Computed values

Ti-Mn-Cr compound Ti<sub>3</sub>Mn<sub>3</sub>Cr<sub>2</sub> (R-3m, #166) | optB88-vdW (remark: doubtful: it includes the strain energy of another functional's geometry) | formation energy referenced to the Im-3m phases of Ti<sub>3</sub>Cr<sub>5</sub> and Ti<sub>3</sub>Mn<sub>5</sub> -62.41 meV per atom